Simulation summary

1. Si(111), with one H on each top Si atom, etch step (*Si)SiHF2 + H2O(g) → *SiH + SiHF2(OH)(g) (H2O breaking the last Si-Si back bond), 1.15 nm² cell: r2SCAN+rVV10 new Si-H bond length in the product 1.50 Å